First-principles data

When a sheet of SnSe (P21/m) (1 layer) is calculated with DFT (LDA) (remark: doubtful: the cells may differ in a second way, such as a distortion that only some of them made, so their differences needn't come from the stated change), the directionally averaged hole effective mass (harmonic mean) is 0.062 m₀.
When Ga5Sb3Se3 (Pmm2) is calculated with DFT-r2SCAN, the directionally averaged hole effective mass (harmonic mean) is 0.206 m₀, the Hill shear modulus is 21.95 GPa, the Young's modulus (Voigt–Reuss–Hill average) is 55.22 GPa, the Hill-averaged Poisson ratio is 0.258, the longitudinal sound speed in the polycrystalline material is 3.631 km/s and the transverse acoustic velocity v_T in polycrystalline form is 2.073 km/s.
When RaAs2O6 (P-31m) is calculated with DFT-r2SCAN, the directionally averaged hole effective mass (harmonic mean) is 2.234 m₀.
We ran DFT-PBEsol on In2Sc4Lu3YN10 (C2) and found that its directionally averaged hole effective mass (harmonic mean) is 0.436 m₀ and its E_mix (ref. Y2Sc2InN5 and Lu2Sc2InN5, both C2) is -2.415 meV atom⁻¹.
We ran SOGGA11 on SnZn2Se2S2 (P2) and found that its directionally averaged hole effective mass (harmonic mean) is 0.656 m₀, its median optical transition energy E_med is 5.542 eV and its E_mix (ref. Zn2SnSe4 and Zn2SnS4, both P-42m) is 6.283 meV atom⁻¹.
We ran DFT-PBEsol on Sr3SSe2 (P-3m1) and found that its directionally averaged hole effective mass (harmonic mean) is 0.463 m₀, its Hill shear modulus is 30.86 GPa, its Young's modulus (Voigt–Reuss–Hill average) is 76.20 GPa, its elastic tensor component C11 is 86.52 GPa and its elastic tensor component C12 is 24.48 GPa.
When a sheet of AgC4N3 (Ima2) (2-layer-thick film) is calculated with HLE16, the directionally averaged hole effective mass (harmonic mean) is 6.017 m₀.
When Rb5H3Cl2 (C2/m) is calculated with HSE12s (remark: doubtful), the directionally averaged hole effective mass (harmonic mean) is 3.473 m₀.